Computed values

Calculations on a neutral Ni antisite on the S site (NiS) (4-fold site) in cubic Ni4AuS8 [#216] (26-atom cell) with HSE06 yield a density of states within about 0.4 eV of the Fermi level of 0.332 states/eV per atom.

With TASK, we obtain for an atomically thin sheet of orthorhombic CdSnSCl2 [#63] (1 layer) a calculated smallest direct gap of 4.189 eV.

Calculations on orthorhombic HfV2Ag2 [#63] with MACE-MPA-0 (machine-learned potential) yield a formation energy of 0.07 eV/atom.

Calculations on the (1 1 0) surface plane of tetragonal Sc3Zr [#123] (9.0 Å film) with GGA-PBEsol yield a density of states within about 0.2 eV of the Fermi level of 1.845 states/eV per atom.

Calculations on an atomically thin sheet of monoclinic HfSSe [#15] (2 layers) with SevenNet-0+D3(BJ) (machine-learned potential) yield a cleavage energy of 0.44 J/m2.

With GGA-PBEsol, we obtain for orthorhombic Au2HgGeS4 [#31] (remark: doubtful) a hole mass (harmonic mean over directions) of 1.029 m_e.

With MEAM (force field), we obtain for rhombohedral V4Pt [#166] a volume of 14.1 Å³/atom.

With HSE06, we obtain for neutral Li in an interstitial position (Li_{i}) in hexagonal RbLuO2 [#194] (32-atom cell, from the pure elements) (remark: doubtful: it includes the strain energy of another functional's geometry) a formation energy of 2.81 eV.

Calculations on a neutral Ni-on-Sb antisite (site 2 of 3) in Nb3Ni5Sb5 [C2] (26-atom cell) with r²SCAN yield a calculated gap between filled and empty levels of 0.000 eV.

Calculations on a F substitutional on O (FO) (14-fold site) in tetragonal Ba3GaO5 [#140] (1 in 20) with SevenNet-0 (machine-learned potential) yield a substitution energy of -3.65 eV.

With r²SCAN, we obtain for an As substitutional on N (AsN) (next to 5 Ta) in trigonal Ta5MoN6 [#157] (1 in 18) (remark: doubtful: two programs disagree under PBEsol) a substitution energy of 6.08 eV.

With r2SCAN+D3(BJ)-ATM, we obtain for a neutral I vacancy (VI) (next to 3 K and 3 Rb) in trigonal RbK2I3 [#164] (24-atom cell) a net spin moment of the cell of 1 μB and a largest spin moment on one atom of 0.028 μB.